When ordered Ge0.5Si0.5C (P-4m2) (uniaxial [001] strain of -0.5%) is calculated with vdW-DF-cx, the volume is 11.3 Å³ per atom.
When WMoHfC2 (R3m) is calculated with DFT-PBE, the density of states within about 0.2 eV of the Fermi level is 0.650 states/eV per atom.